Q: What does RPBE on r2SCAN geometries give for cadmium impurity atoms dissolved in TiSi (No. 62) (rich limits set by the pure elements or spontaneous vacancies, ignoring other compounds) (remark: not checked against measurements)?
A: The equilibrium interstitial diffusion activation energy Q in the Ti-rich limit, measured from its lowest-energy site is 6.61 eV and the equilibrium interstitial diffusion activation energy Q in the Si-rich limit, measured from its lowest-energy site is 5.50 eV.

Q: What does optB86b-vdW on r2SCAN geometries give for indium impurity atoms dissolved in RuSi (No. 221) (rich limits set by the pure elements or spontaneous vacancies, ignoring other compounds) (remark: not checked against measurements)?
A: The equilibrium interstitial diffusion activation energy Q in the Ru-rich limit, measured from its lowest-energy site is 9.26 eV and the equilibrium interstitial diffusion activation energy Q in the Si-rich limit, measured from its lowest-energy site is 8.65 eV.

Q: What does PBEsol on r2SCAN geometries give for chromium impurity atoms dissolved in TiSi₂ (No. 63) (rich limits set by the pure elements or spontaneous vacancies, ignoring other compounds) (remark: not checked against measurements)?
A: The equilibrium interstitial diffusion activation energy Q in the Ti-rich limit, measured from its lowest-energy site is 4.85 eV and the equilibrium interstitial diffusion activation energy Q in the Si-rich limit, measured from its lowest-energy site is 5.31 eV.

Q: What does RPBE on r2SCAN geometries give for titanium impurity atoms dissolved in MoC (No. 187) (rich limits set by the pure elements or spontaneous vacancies, ignoring other compounds) (remark: not checked against measurements)?
A: The equilibrium interstitial diffusion activation energy Q in the Mo-rich limit, measured from its lowest-energy site is 8.99 eV and the equilibrium interstitial diffusion activation energy Q in the C-rich limit, measured from its lowest-energy site is 9.36 eV.

Task: estimate the PBEsol on r2SCAN geometries result for dissolved V in HfB2 (P6/mmm) (rich limits set by the pure elements or spontaneous vacancies, ignoring other compounds) (remark: not checked against measurements; may not be converged with the cell's size; this route is in doubt).
Answer: equilibrium interstitial diffusion activation energy Q in the Hf-rich limit, measured from its lowest-energy site 10.44 eV and equilibrium interstitial diffusion activation energy Q in the B-rich limit, measured from its lowest-energy site 13.68 eV

Task: estimate the RPBE on r2SCAN geometries result for dissolved Sb in TiN (Fm-3m) (rich limits set by the pure elements or spontaneous vacancies, ignoring other compounds) (remark: not checked against measurements).
Answer: equilibrium interstitial diffusion activation energy Q in the Ti-rich limit, measured from its lowest-energy site 9.19 eV and equilibrium interstitial diffusion activation energy Q in the N-rich limit, measured from its lowest-energy site 10.96 eV

Task: estimate the r²SCAN result for vanadium impurity atoms dissolved in WSi₂ (No. 139) (rich limits set by the pure elements or spontaneous vacancies, ignoring other compounds) (remark: not checked against measurements; may not be converged with the cell's size; this route is in doubt).
Answer: equilibrium interstitial diffusion activation energy Q in the W-rich limit, measured from its lowest-energy site 8.02 eV and equilibrium interstitial diffusion activation energy Q in the Si-rich limit, measured from its lowest-energy site 8.96 eV

Q: What does RPBE on r2SCAN geometries give for dissolved Cr in MoSi2 (I4/mmm) (rich limits set by the pure elements or spontaneous vacancies, ignoring other compounds) (remark: not checked against measurements; may not be converged with the cell's size; this route is in doubt)?
A: The equilibrium interstitial diffusion activation energy Q in the Mo-rich limit, measured from its lowest-energy site is 5.97 eV and the equilibrium interstitial diffusion activation energy Q in the Si-rich limit, measured from its lowest-energy site is 7.35 eV.

Q: What does r²SCAN give for cadmium impurity atoms dissolved in RhSi (No. 62) (rich limits set by the pure elements or spontaneous vacancies, ignoring other compounds) (remark: not checked against measurements)?
A: The equilibrium interstitial diffusion activation energy Q in the Rh-rich limit, measured from its lowest-energy site is 4.75 eV and the equilibrium interstitial diffusion activation energy Q in the Si-rich limit, measured from its lowest-energy site is 4.59 eV.

Task: estimate the RPBE on r2SCAN geometries result for magnesium impurity atoms dissolved in HfC (No. 225) (rich limits set by the pure elements or spontaneous vacancies, ignoring other compounds) (remark: not checked against measurements).
Answer: equilibrium interstitial diffusion activation energy Q in the Hf-rich limit, measured from its lowest-energy site 5.61 eV and equilibrium interstitial diffusion activation energy Q in the C-rich limit, measured from its lowest-energy site 6.73 eV

Task: estimate the RPBE on r2SCAN geometries result for chromium impurity atoms dissolved in Hf (No. 194) (remark: the same calculation in r2SCAN missed its lab check).
Answer: activation energy for interstitial diffusion at equilibrium, referenced to the most stable site 1.80 eV